r2SCAN predicts that Ru on an Al site at the Σ3 (112)[11̄0] symmetric tilt grain boundary of L1_2-ordered Al₃Sc (solute on the Al site 0.9 Å away from the interface plane, boundary area of 1.64 nm² per solute atom) (remark: not checked against measurements) has an E_seg relative to a substitutional site in bulk Al₃Sc (negative if bound) of 0.21 eV.